compound, space group, case, theory, remark, result
wurtzite GaN, P63mc, "Be on Ga's site next to a vacancy of N, charge +1, spin 1/2, about C3v symmetry, nucleus: Ga with 4 N at 1.94 to 1.97 Å, 5.26 Å from the atom with the most spin, mean of 3 alike", PBEsol on HSE06 geometries, this charge is never the stable one, C_Q(⁶⁹Ga) 4.72 MHz; atomic spin population (Voronoi partitioning) 0.002 electrons
monoclinic gallium(III) oxide, -, "Be substituting for Ga paired with H in an interstitial position, charge +1, spin 1/2, on the Ga site with 4 O at a mean 1.84 Å, about C1 symmetry, nucleus: Ga with 4 O at 1.82 to 1.87 Å, 3.36 Å from the atom with the most spin", HSE06 hybrid DFT, -, C_Q(⁶⁹Ga) 21.7 MHz; nuclear quadrupole coupling asymmetry η 0.84; atomic spin population (Voronoi partitioning) -0.002 electrons; s-projected spin magnetization within the atom's PAW sphere -0.001 electrons; p-orbital spin population in the atom's PAW sphere -0.002 electrons; integrated d spin density inside the atomic PAW sphere 0.001 electrons
IGZO, "P2/m, No. 10", "Li substituting for Zn paired with Mg substituting for Zn, Ga and Zn ordered in rows, charge 0, spin 1/2, about C1 symmetry, nucleus: Ga with 4 O at 1.84 to 1.88 Å, 2.65 Å from the atom with the most spin", DD-PBE0 on HSE06 geometries, -, C_Q(⁶⁹Ga) 11.4 MHz; atomic spin population (Voronoi partitioning) -0.004 electrons
rutile germania, -, "Ga substituting for Ge paired with Ga substituting for Ge, charge 0, spin 1, about Cs symmetry, nucleus: Ga with 6 O at 1.87 to 2.08 Å, part of the defect, 2.04 Å from the atom with the most spin", PBEsol on HSE06 geometries, not a gapped ground state in this method, C_Q(⁶⁹Ga) 14.7 MHz; atomic spin population (Voronoi partitioning) -0.007 electrons